DFT results

cubic AlF3, neutral Li_{i}, cell size N_atoms = 32 / DFT (PBEsol) (remark: doubtful) / net spin magnetic moment per cell 0.398 μ_B / maximum local spin moment 0.008 μ_B
GaB4P5 [Cm, no. 8] / DFT-LDA (remark: doubtful: the k-points may have missed a band edge, or a crossing of bands) / calculated widest gap in the density of states around EF 0.627 eV / calculated gap between the highest occupied and lowest unoccupied levels 0.627 eV
lithium zinc telluride Li2Zn3Te4 [P-43m, no. 215] / DFT (PBEsol) / mean atomic volume 26 A^3/atom
niobium hafnium oxide Nb2HfO6 [P4_2/mnm, no. 136], (001) surface, film thickness 17.9 Å / hybrid DFT (HSE06) (remark: doubtful: the cells may differ in a second way, such as a distortion that only some of them made, so their differences needn't come from the stated change) / calculated band gap 1.5 eV
Cu3Au-type TiPt3 / DFT (PBEsol) (remark: doubtful) / mean density of states in a window of roughly ±0.4 eV centred on EF 0.564 states/eV per atom
BiSbSe3(100) surface [Pnma, no. 62], film thickness 17.4 Å / DFT (PBE) / electron affinity 4.4 eV
ordered Ti2Ga0.5Al0.5C [P-6m2, no. 187], N_{C}, 1-in-8 replacement / DFT (PBEsol) / substitution energy E_sub -2.4 eV
MgPbSSe(11-20) surface [R3m, no. 160], film thickness 8.1 Å / DFT-LDA / electron affinity 3.6 eV
β-Ge3N4 [P63/m], (0001) surface, 7.7 Å film / HSE06@PBE / electron affinity 4.7 eV
lanthanum iron silicide LaFeSi [P4/nmm, no. 129], (100) surface, film thickness 12.1 Å / DFT (PBEsol) (remark: doubtful) / mean density of states in a window of roughly ±0.2 eV centred on EF 1.174 states/eV per atom
magnesium manganese germanide MgMnGe [P4/nmm, no. 129], (001) surface, film thickness 19.3 Å / PBE+D2 / magnetic moment 0.7 μB per atom
Mg5ZnO6 [P2/m], F substituting for O (site 1 of 4), 1 in 12 / PBE+D3(BJ) / calculated widest gap in the density of states around EF 2.889 eV / calculated gap between the highest occupied and lowest unoccupied levels 0.000 eV
cobalt nickel silicide CoNi2Si6 [Immm, no. 71], (100) surface, film thickness 5.7 Å / vdW-DF-C09 (remark: doubtful) / mean density of states in a window of roughly ±0.2 eV centred on EF 0.498 states/eV per atom
rutile SnO2 / DFT (r2SCAN) (remark: doubtful: it includes the strain energy of another functional's geometry) / formation energy per atom -1.9 eV/atom; vs experiment: formation enthalpy = -582.96 kJ/mol
platinum telluride Pt3Te2 [I4/mmm, no. 139], 2D sheet, 1 monolayer / rev-vdW-DF2 (remark: doubtful) / mean density of states in a window of roughly ±0.2 eV centred on EF 0.392 states/eV per atom
Hg3Mg3Se4S2 [Cm, no. 8] / MACE-MPA-0 (machine-learned potential) / formation energy per atom -0.7 eV/atom